With rVV10, we obtain for orthorhombic B4N3As in Amm2, No. 38 a calculated direct band gap of 0.289 eV. With HSE06@PBE, we obtain for AlB3N3P in P3m1 a calculated direct band gap of 1.239 eV.